Formula, Symmetry, System, Theory, Result, experimental value
Mn1 Si1 Y1, Pnma, -, r2SCAN, density 4.96 g/cm3; formation energy with respect to competing phases 16 meV/atom; energy of cohesion 4.66 eV per atom; total DOS at the Fermi energy 0.79 per eV per atom, -
Ge1 Ti3, I4̄, (110)-oriented surface, the study of adsorption in BEEF-vdW (on RPBE's structures), BEEF-vdW error estimate for E_ads(O) 0.26 eV, -
MgRh3B2, P6/mmm, -, r2SCAN, V/N 12.5 Å³/atom, -
K2 O4 W1, C2/m, (100)-oriented surface, r2SCAN, surface energy per unit area 0.28 J/m^2, -
As1 Ca3 P2, P6̄2m, -, HSE06, calculated VBM–CBM gap 0.91 eV, -
Cu28 La3 O48 Sc1, R3, -, r²SCAN+U, net magnetization 0.00 μ_B/atom, -
Ge1 In3 O6, Cmc2₁, -, r2SCAN, formation energy -1.67 eV per atom, -
Ag1 B1 Hg2 Se4, I4̄, -, r2SCAN, V/N 24.1 Å³/atom, -
MgZn3O4, Pmn21, -, HSE06, "HSE06 Fermi surface complexity factor for electrons 1; smallest principal electron effective mass (HSE06) 0.29 m₀; HSE06 conduction-band effective mass in the heavy-mass direction 0.30 m₀; assured electron complexity factor (HSE06) 1; assured DOS mass md* for electrons from HSE06 0.29 m₀; minimum vertical separation between the two lowest conduction bands near the CBM (HSE06, up to 5 eV) 4.33 eV", -
Pd4SnAs, Pnma, -, r2SCAN, bulk modulus B0 145 GPa, -
Ga1 Ge1 O3, P2₁/c, -, HSE06, calculated VBM–CBM gap 3.81 eV, -
MgMo2O4, Fd-3m, (100) surface, r²SCAN+U, ionization potential (IP) 4.00 eV, -
CaBe2P2, P-3m1, (10-11) surface, r2SCAN, ionization potential (IP) 3.89 eV, -
Dy1 P1, Fm3̄m, -, r2SCAN, density 7.07 g/cm3; formation energy with respect to competing phases -272 meV/atom; total DOS at the Fermi energy 0.08 per eV per atom, density = 7.107 g/cm³ (X-ray)
Al16 Ru7 Sc6, Fm3̄m, (331)-oriented surface, PBEsol, surface energy per unit area 1.90 J/m^2, -
Bi2O2Se, I4/mmm, -, G0W0 with spin-orbit coupling, calculated VBM–CBM gap 0.97 eV, -